Calculated properties

Task: estimate the optB88-vdW//rev-vdW-DF2 result for the CH3NH* fragmentation step giving CH3* + NH* on an Cu(111) slab (remark: not checked against measurements).
Answer: surface reaction energy ΔE, each adsorbate in its own cell 0.54 eV

Q: What does r2SCAN+rVV10//rev-vdW-DF2 give for SiHF_ads → SiF_ads + H_ads on silicon-terminated TaSi2(10-12) (remark: not checked against measurements; the surface itself rearranges)?
A: The surface reaction energy ΔE, each adsorbate in its own cell is -0.26 eV.

Task: estimate the optB88-vdW//rev-vdW-DF2 result for the reaction acac* + HI* → Hacac* + I* on Ru(0001) (Hacac: acetylacetone (enol), acac: acetylacetonate) (remark: not checked against measurements).
Answer: surface reaction energy ΔE, each adsorbate in its own cell -1.77 eV

Task: estimate the rev-vdW-DF2 result for Al(CH3CH(CH2)CH3)I2* → Al(CH3CH(CH2)CH3)I* + I* on the Al/Sc-terminated Al3Sc(111) surface (remark: this method puts whole depositions too far uphill).
Answer: surface reaction energy ΔE, each adsorbate in its own cell -0.13 eV

Task: estimate the optB88-vdW//r2SCAN+rVV10 result for the reaction SiH4 → SiH3* + H* (opening one of the surface's Si-Si bonds) on 2×1-reconstructed Si(100) with both atoms of each dimer terminated by one H apiece (in-plane cell area 1.18 nm²) (remark: not checked against measurements).
Answer: ΔE, separated reactants → adsorbed products -0.30 eV

Task: estimate the optB88-vdW//rev-vdW-DF2 result for the reaction Rh(CH2CHCHCH2)(Cp)* + O* → Rh(cyclo[CCHCHCHCH])(CH2CHCHCH2)* + OH* on Rh(111) (remark: this method puts whole depositions too far uphill).
Answer: surface reaction energy ΔE, each adsorbate in its own cell -0.51 eV

Q: What does RPBE//rev-vdW-DF2 give for Al(CH3)BrCl_ads → Al(CH3)Br_ads + Cl_ads on aluminum-terminated Al3Ta(110) (remark: this method puts whole depositions too far uphill)?
A: The surface reaction energy ΔE, each adsorbate in its own cell is 0.37 eV.

Q: What does r2SCAN+rVV10 give for the reaction Hf(NMe2)4 → HfC8H24N4(H)* (in which the surface's O-H bond parts, with what it took from the surface in brackets; Hf(NMe2)4 = tetrakis(dimethylamido)hafnium) at a full inhibitor layer of hexamethyldisilazane (bound by SiMe3(NHSiMe3) + H* → SiC3H9* + SiC3H11N; 2.5 per nm²) on OH-terminated amorphous HfO2 (6.7 OH nm⁻²) (in-plane cell area 1.19 nm²) (remark: not checked against measurements; a product has no bond to the surface, and might desorb; one patch of a glass that a learned potential made)?
A: The ΔE, separated reactants → adsorbed products is -0.75 eV.

Task: estimate the r2SCAN+rVV10//rev-vdW-DF2 result for CCHC(C)O* + O* -> CCC(C)O* + OH* on Mo (110) (remark: not checked against measurements).
Answer: surface reaction energy ΔE, each adsorbate in its own cell 1.13 eV

Task: estimate the r2SCAN+rVV10//rev-vdW-DF2 result for the reaction SiF2I* → SiFI* + F* on Si-terminated IrSi(011) (axes b < a < c) (remark: not checked against measurements).
Answer: surface reaction energy ΔE, each adsorbate in its own cell -0.57 eV

Task: estimate the RPBE//r2SCAN+rVV10 result for the reaction GeH3* → GeH2* + H* (decomposition of an adsorbed fragment; the group's H moves to a surface Si atom that is three or more bonds from its site, and its Ge atom bonds to a surface Ge atom that is two bonds from its site) at the two atoms of one dimer (Si-GeH3 and Si-H) on otherwise clean silicon(001)-2×1 with one germanium atom in the nearest like top site not bonded to the site (in-plane supercell area 2.36 nm²) (remark: not checked against measurements; a bare dimer is flat rather than buckled in some state).
Answer: reaction energy -0.14 eV and reaction energy for forming the product at the most favourable site found -0.87 eV

Task: estimate the RPBE//rev-vdW-DF2 result for dissociation of adsorbed SiBrCl into SiCl* and Br* on Si-terminated t-WSi2(112) (tetragonal) (remark: not checked against measurements).
Answer: surface reaction energy ΔE, each adsorbate in its own cell -0.39 eV

Q: What does optB88-vdW//rev-vdW-DF2 give for the surface reaction SiHCl3(ads) → SiCl3(ads) + H(ads) on Co/Si-terminated CoSi(100) initially covered with 7.7 O adatoms per nm² (slab cell with a surface area of 1.17 nm²) (remark: not checked against measurements; the surface itself rearranges; the layer rearranges into a lower form than its reference; an adsorbed state may be short-lived; it may split as it lands; the layer has a lower arrangement that the search missed)?
A: The surface reaction energy ΔE, each adsorbate in its own cell is -1.09 eV.

Task: estimate the PBE0-D3(BJ) on r2SCAN+rVV10 geometries result for the reaction Si-O + HBr → Si-Br + H-O of one molecule with one Si-O bond in Si2N2O glass (minimum from a search over such bonds) (remark: the same calculation in r2SCAN+rVV10 missed its lab check on reaction energies; a learned potential made the glass; the attacked bond doesn't fully break).
Answer: reaction energy relative to the gas-phase molecule and the pristine glass (negative = exothermic) -0.35 eV

Q: What does r2SCAN+rVV10//rev-vdW-DF2 give for the reaction (CH3)3CNH* → (CH3)3CN* + H* on W(110) (remark: not checked against measurements)?
A: The surface reaction energy ΔE, each adsorbate in its own cell is -1.41 eV.

Q: What does r2SCAN+rVV10//rev-vdW-DF2 give for the reaction Al(acac)(CH3)2* → Al(acac)(CH3)* + CH3* on Al-terminated RuAl(100) (acac: acetylacetonate) (remark: this method puts whole depositions too far uphill)?
A: The surface reaction energy ΔE, each adsorbate in its own cell is 0.07 eV.

Q: What does r2SCAN+rVV10//rev-vdW-DF2 give for CH* → C* + H* on the Si-terminated (110) surface of Mo5Si3 (remark: not checked against measurements)?
A: The surface reaction energy ΔE, each adsorbate in its own cell is 0.65 eV.

Task: estimate the r2SCAN+rVV10 result for the reaction Si-N + H2 → Si-H + H-N of one molecule with one Si-N bond in a-SiCN:H with 39 at.% H (modeled as Si36N22C28H54) (single representative site, d(Si–N) = 1.78 Å, attacked Si coordination: 3 N + 1 C, leaving N coordination: 3 Si, ∠Si–N–Si = 120° and 125° to the breaking bond) (remark: this method missed its lab check on reaction energies; the glass is a bond-switching model).
Answer: reaction energy relative to the gas-phase molecule and the pristine glass (negative = exothermic) 1.00 eV

Task: estimate the optB88-vdW//r2SCAN+rVV10 result for the reaction OH* + EtOH → OEt* + H2O (EtOH = ethanol) on Cu2O(100) with bridging OH at an areal density of 5.6/nm², standing in for copper's native oxide (in-plane cell area 1.43 nm²) (remark: not checked against measurements).
Answer: ΔE, separated reactants → adsorbed products -0.62 eV, reaction energy to the fully separated products, referenced to the separated reactants -0.21 eV and desorption energy of the gaseous by-product 0.42 eV

Q: What does rev-vdW-DF2 give for CH3N* → CH3* + N* on the Hf/N-terminated HfN(100) surface (remark: not checked against measurements; the program warned about an electronic state)?
A: The surface reaction energy ΔE, each adsorbate in its own cell is 0.51 eV.

Task: estimate the r2SCAN+rVV10 result for the reaction O-H* + HfCl4 → O-HfCl3* + HCl at a full inhibitor layer of aniline (bound by aniline + OH* → C6H6N* + H2O; 3.6 per nm²), less one molecule per cell, on (0001) surface of wurtzite CoO bearing 5.7 bridging OH groups per square nanometre, representing cobalt native oxide (in-plane cell area 1.40 nm²) (remark: not checked against measurements).
Answer: reaction energy to the fully separated products, referenced to the separated reactants -1.53 eV

Q: What does ωB97M-V//r2SCAN+rVV10 give for the reaction NH3(g) → NH2* + H* (dissociative adsorption; NH2 goes to the Al atom and H to the N atom) at two bonded surface atoms (bare Al and bare N) on clean GaN(10-10) (1.32 nm² cell) (remark: not checked against measurements; a state may be no true minimum)?
A: The reaction energy with the separated reactants as the zero of energy, to the product is -2.34 eV.

Task: estimate the r2SCAN+rVV10 result for the reaction MoO2Cl2 → MoOCl2* + O* at a full inhibitor layer of acetylacetone (enol) (bound by Hacac → C5H7O2* + ½ H2; 2.7 per nm²) on clean (0001) surface of cobalt (in-plane cell area 1.47 nm²) (remark: not checked against measurements; the inhibitors move aside, over an unknown barrier).
Answer: ΔE, separated reactants → adsorbed products -1.25 eV

Q: What does r2SCAN+rVV10//rev-vdW-DF2 give for *SiBr3N(CH3)2 → *N(CH3)2 + *SiBr3 on the Si-terminated (10-12) facet of NbSi2 (remark: not checked against measurements)?
A: The surface reaction energy ΔE, each adsorbate in its own cell is -1.11 eV.

Q: What does r2SCAN+rVV10 give for the reaction Si-CH3 + HBr → Si-Br + CH4 of one molecule with one Si-CH3 bond in OSG network (SiCOH) of composition Si27C18O45H54 with 1.5 silicon atoms per CH3 group (3 typical bonds, averaged) (remark: this method missed its lab check on reaction energies; the glass is a bond-switching model)?
A: The E_products − E_reactants (free molecule and empty glass as reactants, byproduct removed to the gas phase) is -0.98 eV.

Q: What does RPBE//r2SCAN+rVV10 give for the etch step (*O)2SiF2 + ClF3(g) → (*O)SiF3 + *OClF2 (ClF3 breaking the Si-O back bond) on α-quartz SiO2(0001) with 9.7 F per nm² (1.44 nm² slab cell) (remark: not checked against measurements; other bonds change too)?
A: The reaction energy with the separated reactants as the zero of energy is 1.51 eV.

Task: estimate the r2SCAN+rVV10//rev-vdW-DF2 result for Si* + MoF6* → SiF* + MoF5* on Si-terminated tetragonal MoSi2(112) (remark: this method puts whole depositions too far uphill; the surface itself rearranges).
Answer: surface reaction energy ΔE, each adsorbate in its own cell -0.84 eV

Task: estimate the ωB97M-V//r2SCAN+rVV10 result for the reaction C4H12NOSi* + H2 → C4H13NOSi + H* at a full inhibitor layer of bis(dimethylamino)dimethylsilane (bound by SiMe2(NMe2)2 + H* → SiC4H12N* + C2H7N; 3.1 per nm²) on amorphous Ta2O5 with 4.7 OH per nm² (1.27 nm² cell) (remark: r2SCAN+rVV10 missed its lab check on layers' densities and losses; one patch of a glass that a learned potential made; the slab has a lower form).
Answer: ΔE, separated reactants → adsorbed products 1.33 eV, reaction energy to the fully separated products, referenced to the separated reactants 2.42 eV and desorption energy of the gaseous by-product 1.08 eV

Task: estimate the r2SCAN+rVV10//rev-vdW-DF2 result for CH3CH2CH3_ads → CH3CH2CH2_ads + H_ads on silicon-terminated NiSi2(111) (remark: not checked against measurements).
Answer: surface reaction energy ΔE, each adsorbate in its own cell -0.60 eV

Task: estimate the r2SCAN+rVV10//rev-vdW-DF2 result for the reaction Ir(C2H4)(Cp)* → Ir(C2H4)* + (Cp)* on Ir(211) (remark: this method puts whole depositions too far uphill).
Answer: surface reaction energy ΔE, each adsorbate in its own cell -1.07 eV

Task: estimate the optB88-vdW//r2SCAN+rVV10 result for the reaction N-H* + HfCl4 → N-HfCl3* + HCl at a full inhibitor layer of 1,2-ethanedithiol (bound by ethanedithiol + NH2* → C2H5S2* + NH3; 3.4 per nm²), less one molecule per cell, on amorphous Si3N4 with 4.3 NH2 and 4.3 NH per nm² (1.16 nm² cell) (remark: not checked against measurements; its edge-sharing tetrahedra may be unusually reactive; one patch of a glass that a learned potential made; other bonds change too; the reference layer relaxed to a lower form; the slab has a lower form).
Answer: ΔE, separated reactants → adsorbed products 0.04 eV and reaction energy to the fully separated products, referenced to the separated reactants 0.20 eV

Q: What does optB88-vdW//rev-vdW-DF2 give for AlH(CH3)2F_ads → AlH(CH3)2_ads + F_ads on aluminum-terminated Al3Ti(110) (remark: this method puts whole depositions too far uphill)?
A: The surface reaction energy ΔE, each adsorbate in its own cell is 0.48 eV.